According to r²SCAN+rVV10, (0001)-oriented wurtzite GaN between short-circuited nitrogen-terminated TiN(111) electrodes (8 cation planes thick, rock-salt TiN strained to fit the film, abrupt single-domain model, at the interface that the polarization points away from) (remark: not checked against measurements; the electrode is strained by up to 6.6%; an electrode reconstructed) has a d(outermost film cations–first electrode plane) of 2.95 Å, a Δz_buckling (first electrode layer) of 0.00 Å, a QTAIM charge per unit area on the closer half of the electrode of 3.96 e/nm², a ⟨q_Bader⟩ of the film's outermost N atoms of -1.63 e and a z(outermost N) − z(outermost cations) in the film (z pointing outward) of 0.65 Å. At the r²SCAN+rVV10 level, a shorted capacitor of tetragonal (P4mm) PbZr0.5Ti0.5O3 (001) between IrO2-ended SrIrO3(001) electrodes (17 cation planes thick, ending in PbO, ordered alloy, cubic perovskite SrIrO3 strained to fit the film, abrupt single-domain model, at the interface that the polarization points toward) (remark: not checked against measurements) shows a d(outermost film cations–first electrode plane) of 1.57 Å, a Δz_buckling (first electrode layer) of 0.26 Å, a QTAIM charge per unit area on the closer half of the electrode of -2.85 e/nm², a ⟨q_Bader⟩ of the film's outermost O atoms of -1.17 e and a z(outermost O) − z(outermost cations) in the film (z pointing outward) of -0.28 Å. According to r²SCAN+rVV10, a short-circuited thin-film capacitor of (001)-oriented P4mm PbTiO3 contacted by the SrO planes of two SrRuO3(001) electrodes (17 cation planes thick, ending in TiO2, cubic perovskite SrRuO3 strained to fit the film, abrupt single-domain model, with Hf in place of all the outermost cations at its top interface, polarized toward the top interface, at the interface that the polarization points away from) (remark: not checked against measurements) has a d(outermost film cations–first electrode plane) of 2.07 Å, a Δz_buckling (first electrode layer) of 0.24 Å, a QTAIM charge per unit area on the closer half of the electrode of 2.40 e/nm², a ⟨q_Bader⟩ of the film's outermost O atoms of -1.29 e and a z(outermost O) − z(outermost cations) in the film (z pointing outward) of 0.23 Å. According to r²SCAN+rVV10, a shorted capacitor of tetragonal (P4mm) BaTiO3 (001) between Rh(001) electrodes (16 cation planes thick, ending in TiO2 below and BaO above, fcc Rh strained to fit the film, abrupt single-domain model, polarized toward the top interface, reached by spontaneous reversal from the opposite polarity, at the interface that the polarization points toward) (remark: not checked against measurements) has a d(outermost film cations–first electrode plane) of 3.11 Å, a Δz_buckling (first electrode layer) of 0.07 Å, a QTAIM charge per unit area on the closer half of the electrode of -1.43 e/nm², a ⟨q_Bader⟩ of the film's outermost O atoms of -1.23 e and a z(outermost O) − z(outermost cations) in the film (z pointing outward) of -0.16 Å. At the r²SCAN+rVV10 level, a short-circuited Ru(0001)/wurtzite AlN(0001)/Ru(0001) capacitor (10 cation planes thick, hcp Ru strained to fit the film, abrupt single-domain model, at the interface that the polarization points toward) (remark: not checked against measurements) shows a d(outermost film cations–first electrode plane) of 2.50 Å, a Δz_buckling (first electrode layer) of 0.03 Å, a QTAIM charge per unit area on the closer half of the electrode of -5.52 e/nm², a ⟨q_Bader⟩ of the film's outermost N atoms of -2.38 e and a z(outermost N) − z(outermost cations) in the film (z pointing outward) of -0.63 Å. According to r²SCAN+rVV10, a shorted capacitor of polar (Pca21) Hf0.5Zr0.5O2 (001) between W(110) electrodes (8 cation planes thick, ordered alloy, at +1% biaxial strain, bcc W strained to fit the film, abrupt single-domain model, polarization counted from cubic fluorite, at the interface that the polarization points away from) (remark: not checked against measurements) has a d(outermost film cations–first electrode plane) of 2.78 Å, a Δz_buckling (first electrode layer) of 0.22 Å, a QTAIM charge per unit area on the closer half of the electrode of 3.26 e/nm², a ⟨q_Bader⟩ of the film's outermost O atoms of -1.25 e and a z(outermost O) − z(outermost cations) in the film (z pointing outward) of 1.49 Å. At the r²SCAN+rVV10 level, (0001)-oriented wurtzite AlN between short-circuited (110)-oriented NbN electrodes (8 cation planes thick, rock-salt NbN strained to fit the film, abrupt single-domain model, at the interface that the polarization points toward) (remark: not checked against measurements) shows a d(outermost film cations–first electrode plane) of 2.19 Å, a Δz_buckling (first electrode layer) of 0.61 Å, a QTAIM charge per unit area on the closer half of the electrode of -4.62 e/nm², a ⟨q_Bader⟩ of the film's outermost N atoms of -2.39 e and a z(outermost N) − z(outermost cations) in the film (z pointing outward) of -0.40 Å. At the r²SCAN+rVV10 level, a ferroelectric o-phase (Pca21) Hf0.5Zr0.5O2 (111) layer between two grounded Ru (0001) contacts (8 cation planes thick, ordered alloy, hcp Ru strained to fit the film, abrupt single-domain model, polarization counted from cubic fluorite, at the interface that the polarization points away from) (remark: not checked against measurements) shows a d(outermost film cations–first electrode plane) of 2.89 Å, a Δz_buckling (first electrode layer) of 0.15 Å, a QTAIM charge per unit area on the closer half of the electrode of 1.34 e/nm², a ⟨q_Bader⟩ of the film's outermost O atoms of -1.24 e and a z(outermost O) − z(outermost cations) in the film (z pointing outward) of 0.98 Å. According to r²SCAN+rVV10, (0001)-oriented wurtzite Zn0.67Mg0.33O between short-circuited titanium-terminated TiN(111) electrodes (8 cation planes thick, ordered alloy with zigzag chains of the rarer cation, rock-salt TiN strained to fit the film, single domain, at the interface that the polarization points away from) (remark: not checked against measurements; the electrode is strained by up to 6.1%; an interface reacted) has a d(outermost film cations–first electrode plane) of 2.49 Å, a Δz_buckling (first electrode layer) of 0.00 Å, a QTAIM charge per unit area on the closer half of the electrode of 9.40 e/nm², a ⟨q_Bader⟩ of the film's outermost O atoms of -1.43 e and a z(outermost O) − z(outermost cations) in the film (z pointing outward) of 1.08 Å. According to r²SCAN+rVV10, a polar orthorhombic HfO2(001) thin film (space group Pca2_1) with nickel-terminated NiSi2(001) top and bottom electrodes shorted together (8 cation planes thick, fluorite-type NiSi2 strained to fit the film, abrupt single-domain model, polarization counted from cubic fluorite, at the interface that the polarization points toward) (remark: not checked against measurements; the electrode is strained by up to 6.7%) has a d(outermost film cations–first electrode plane) of 1.83 Å, a Δz_buckling (first electrode layer) of 0.00 Å, a QTAIM charge per unit area on the closer half of the electrode of -1.74 e/nm², a ⟨q_Bader⟩ of the film's outermost O atoms of -1.27 e and a z(outermost O) − z(outermost cations) in the film (z pointing outward) of 0.05 Å. According to r²SCAN+rVV10, a shorted capacitor of wurtzite Al0.67Sc0.33N (0001) between Pt(111) electrodes (8 cation planes thick, ordered alloy with zigzag chains of the rarer cation, at -1% biaxial strain, fcc Pt strained to fit the film, abrupt single-domain model, at the interface that the polarization points away from) (remark: not checked against measurements) has a d(outermost film cations–first electrode plane) of 2.60 Å, a Δz_buckling (first electrode layer) of 0.42 Å, a QTAIM charge per unit area on the closer half of the electrode of 0.71 e/nm², a ⟨q_Bader⟩ of the film's outermost N atoms of -1.81 e and a z(outermost N) − z(outermost cations) in the film (z pointing outward) of 0.51 Å. According to r²SCAN+rVV10, a shorted capacitor of polar (Pca21) Hf0.5Zr0.5O2 (001) between Mo(110) electrodes (8 cation planes thick, ordered alloy, bcc Mo strained to fit the film, abrupt single-domain model, polarization counted from cubic fluorite, with 1 O removed for each outermost cation at its top interface, polarized toward the top interface, at the interface that the polarization points away from) (remark: not checked against measurements) has a d(outermost film cations–first electrode plane) of 2.75 Å, a Δz_buckling (first electrode layer) of 0.29 Å, a QTAIM charge per unit area on the closer half of the electrode of 2.86 e/nm², a ⟨q_Bader⟩ of the film's outermost O atoms of -1.25 e and a z(outermost O) − z(outermost cations) in the film (z pointing outward) of 1.44 Å.